Simulation summary

r2SCAN predicts that the Σ11 (995)/(-3 -3 13)[1-10] asymmetric tilt grain boundary in fcc Al (remark: a lower structure may exist) has a d_min(Al-Al) of 2.59 Å.